First-principles data

- a-SiO₂ (4.1 OH/nm²), reaction PH3 → PH2* + H* (with the H going to the surface's O, opening one of the surface's Si-O bonds), lateral cell area 1.45 nm², under 10 Pa of gas: transition-state theory on optB88-vdW//r²SCAN+rVV10 (remark: r2SCAN+rVV10 missed its lab check on sticking probabilities; one patch of a glass that a learned potential made; the slab has a lower form) Arrhenius E_a of the reaction from the adsorbed state at 250 °C 2.36 eV, log k (base 10, k in s⁻¹) for the surface reaction from the adsorbed state at 250 °C -10.9, lg(k_rev/s⁻¹), T = 250 °C 1.7, log10 of the gross forward rate per site in s⁻¹ at 250 °C, not corrected for the reverse reaction -16.8
- amorphous Si₃N₄ with surface densities of 4.3 NH₂ and 4.3 NH per nm², reaction N-H* + HfI4 → N-HfI3* + HI at a full inhibitor layer of acetic acid (bound by AcOH + NH2* → C2H3O2* + NH3; 4.3 per nm²), lateral cell area 1.16 nm², under 10 Pa of gas: transition-state theory on rev-vdW-DF2//r²SCAN+rVV10 (remark: not checked against measurements; its edge-sharing tetrahedra may be unusually reactive; one patch of a glass that a learned potential made; the slab has a lower form; with estimated vibrations) Arrhenius E_a of the reaction from the adsorbed state at 250 °C 1.72 eV, log k (base 10, k in s⁻¹) for the surface reaction from the adsorbed state at 250 °C -3.5, lg(k_rev/s⁻¹), T = 250 °C 8.4, log10 of the reaction probability at 250 °C -12.3